| Compound | System | Method | Remark | Shortest Zr-Ni distance from the solute [Å] | Shortest Zr-Al distance from the solute [Å] | Bader charge of the Zr solute [e] | Voronoi volume of the Zr solute [Å³] |
|---|---|---|---|---|---|---|---|
| Zr substituting for Ni at the Σ9 (221)[11̄0] symmetric tilt grain boundary in CsCl-type NiAl | most favorable segregation site, 1 solute per 0.74 nm² | r2SCAN | a lower, rearranged form isn't counted | 2.56 | 2.66 | 1.00 | 14.1 |